According to r²SCAN, neutral antisite In on the Ag sublattice (site 3 of 3) in intermetallic Au$_5$Ag$_3$In$_6$Sn$_2$ (Pmm2) (periodic cell with 32 atoms) has an average displacement of first-nearest-neighbor atoms away from the defect site of 0.079 angstrom and a greatest distance moved by any host atom of 0.197 angstrom.
According to r²SCAN, a neutral Pt-site vacancy (site 1 of 2) in intermetallic FePt$_3$Ni$_{12}$ (I4/mmm) (periodic cell with 32 atoms) has an average displacement of first-nearest-neighbor atoms away from the defect site of -0.063 angstrom and a greatest distance moved by any host atom of 0.082 angstrom.
According to r²SCAN, a neutral At-site vacancy (site 3 of 3) in At$_6$LaLi$_3$ (C2) (periodic cell with 30 atoms) has an average displacement of first-nearest-neighbor atoms away from the defect site of 0.028 angstrom and a greatest distance moved by any host atom of 0.351 angstrom.
According to r²SCAN, neutral antisite vanadium on the Ti sublattice (site 1 of 2) in intermetallic Ti$_3$VMn$_4$ (P4/mmm) (periodic cell with 32 atoms) has an average displacement of first-nearest-neighbor atoms away from the defect site of -0.040 angstrom and a greatest distance moved by any host atom of 0.040 angstrom.
According to r²SCAN, a neutral Ge vacancy (next to 3 Ge and 6 Sc) in Sc3Ge4 (Cmcm) (42-atom cell) has an average displacement of first-nearest-neighbor atoms away from the defect site of -0.155 angstrom and a greatest distance moved by any host atom of 0.765 angstrom.
At the r²SCAN+D3(BJ) level, a neutral S-site vacancy (site 2 of 5) in ordered Hf$_{0.2}$Ti$_{0.8}$S$_2$ (P$\bar{3}$m1) (periodic cell with 60 atoms) shows an average displacement of first-nearest-neighbor atoms away from the defect site of 0.217 angstrom and a greatest distance moved by any host atom of 0.222 angstrom.
According to r²SCAN+rVV10, a neutral Te-site vacancy (site 2 of 4) in molybdenum vanadium telluride MoVTe$_4$ (P$\bar{3}$m1) (periodic cell with 36 atoms) has an average displacement of first-nearest-neighbor atoms away from the defect site of 0.479 angstrom and a greatest distance moved by any host atom of 1.699 angstrom.
At the r²SCAN+rVV10 level, a neutral S-site vacancy (2-fold site) in GePtS$_2$Se (C2/m) (periodic cell with 30 atoms) shows an average displacement of first-nearest-neighbor atoms away from the defect site of -0.175 angstrom and a greatest distance moved by any host atom of 0.227 angstrom.
According to r²SCAN, a neutral Au-on-Si antisite (3-fold site) in Y2Au2Si3 (P21/m) (28-atom cell) has an average displacement of first-nearest-neighbor atoms away from the defect site of 0.103 angstrom and a greatest distance moved by any host atom of 0.272 angstrom.
According to r²SCAN, a neutral V vacancy in V2MoB6 (P6/mmm) (54-atom cell) has an average displacement of first-nearest-neighbor atoms away from the defect site of -0.040 angstrom and a greatest distance moved by any host atom of 0.046 angstrom.
At the r²SCAN level, a neutral Al-on-B antisite in ScAl2B6 (P6/mmm) (54-atom cell) shows an average displacement of first-nearest-neighbor atoms away from the defect site of 0.196 angstrom and a greatest distance moved by any host atom of 0.202 angstrom.
At the HSE06 level, neutral antisite In on the Al sublattice in ordered In$_{0.25}$Ga$_{0.25}$Al$_{0.5}$N (I$\bar{4}$2m) (periodic cell with 40 atoms) shows an average displacement of first-nearest-neighbor atoms away from the defect site of 0.208 angstrom and a greatest distance moved by any host atom of 0.209 angstrom.
At the HSE06 level, a neutral S vacancy (site 3 of 4) in MgCd2S2Se (Cm) (36-atom cell) shows an average displacement of first-nearest-neighbor atoms away from the defect site of -0.065 angstrom and a greatest distance moved by any host atom of 1.166 angstrom.
According to r²SCAN, neutral antisite In on the Rh sublattice in intermetallic RhIn$_6$ (P4/mmm) (periodic cell with 28 atoms) has an average displacement of first-nearest-neighbor atoms away from the defect site of 0.195 angstrom and a greatest distance moved by any host atom of 0.197 angstrom.
According to HSE06, a neutral Ti-site vacancy (6-fold site) in hafnium titanium vanadium oxide HfTi$_2$VO$_8$ (Cm) (periodic cell with 36 atoms) has an average displacement of first-nearest-neighbor atoms away from the defect site of 0.225 angstrom and a greatest distance moved by any host atom of 0.888 angstrom.
According to r²SCAN, neutral antisite Rh on the Ge sublattice (site 1 of 2) in ordered Ba$_{0.5}$Ca$_{0.5}$RhGe (P4mm) (periodic cell with 24 atoms) has an average displacement of first-nearest-neighbor atoms away from the defect site of -0.029 angstrom and a greatest distance moved by any host atom of 0.140 angstrom.
According to PBEsol, a neutral Gd vacancy in KGdTe2 (R-3m) (28-atom cell) has an average displacement of first-nearest-neighbor atoms away from the defect site of 0.004 angstrom and a greatest distance moved by any host atom of 0.076 angstrom.
At the r²SCAN level, a neutral Sc-site vacancy in Al$_3$Cu$_2$HfNiSc$_2$ (Cm) (periodic cell with 27 atoms) shows an average displacement of first-nearest-neighbor atoms away from the defect site of -0.096 angstrom and a greatest distance moved by any host atom of 0.365 angstrom.
At the r²SCAN level, a neutral Rh-site vacancy in intermetallic Rh$_2$Pt$_3$ (I4/mmm) (periodic cell with 45 atoms) shows an average displacement of first-nearest-neighbor atoms away from the defect site of -0.054 angstrom and a greatest distance moved by any host atom of 0.059 angstrom.
At the r²SCAN level, a neutral Al-on-V antisite in VRh6Al (P4/mmm) (32-atom cell) shows an average displacement of first-nearest-neighbor atoms away from the defect site of 0.024 angstrom and a greatest distance moved by any host atom of 0.047 angstrom.
According to PBEsol, neutral antisite Se on the Mo sublattice in europium molybdenum selenide EuMo$_6$Se$_8$ (R$\bar{3}$) (periodic cell with 30 atoms) has an average displacement of first-nearest-neighbor atoms away from the defect site of 0.167 angstrom and a greatest distance moved by any host atom of 0.510 angstrom.
According to r²SCAN, neutral antisite Au on the Ag sublattice (site 7 of 8) in intermetallic AuAg$_8$In$_3$ (P3m1) (periodic cell with 48 atoms) has an average displacement of first-nearest-neighbor atoms away from the defect site of -0.004 angstrom and a greatest distance moved by any host atom of 0.016 angstrom.
At the r²SCAN+rVV10 level, a neutral Se-site vacancy (next to 3 Ti) in Mo$_3$Se$_2$Te$_6$Ti (P3m1) (periodic cell with 36 atoms) shows an average displacement of first-nearest-neighbor atoms away from the defect site of 0.855 angstrom and a greatest distance moved by any host atom of 2.143 angstrom.
According to r²SCAN, a neutral Au-site vacancy in gold vanadium selenide Au$_3$VSe$_4$ (P$\bar{4}$3m) (periodic cell with 32 atoms) has an average displacement of first-nearest-neighbor atoms away from the defect site of -0.259 angstrom and a greatest distance moved by any host atom of 0.260 angstrom.